Simulation summary

## Hf₂Co₂Cu in P4/mbm, tetragonal
AM05 results
calculated band gap: 0.00 eV

## Ba2RuPbS6 in P4/mmm, at 4 GPa
HSE06 results
calculated band gap: 0.00 eV

## Cr₂MoTe₆ in C2/m, monoclinic, in the V₂MoTe₆ lattice
PBEsol+DMFT results
calculated band gap: 0.00 eV

## NaHg₂GaS₄ in C2, monoclinic
BEEF-vdW results
calculated band gap: 1.06 eV